DFT results

Pd₁₂AuIn₃ in P4/mmm was studied in r²SCAN, where its ΔEf equals -0.38 eV per atom. Within r2SCAN+SOC, ZrSe in P63/mmc is found to have a density of electronic states g(E) within roughly 0.2 eV on either side of the Fermi level of 0.334 states/eV per atom. ordered Ba₀.₅Sr₀.₅HfO₃ in R3m (lattice fixed to that of BaSrTi₂O₆) was studied in HSE06 (remark: doubtful), where its directional harmonic mean hole mass ⟨1/mh*⟩⁻¹ equals 1.077 m0. Within PBEsol, Ca₃Ga₂O₆ in I4/mmm is found to have a ΔEf of -2.54 eV per atom.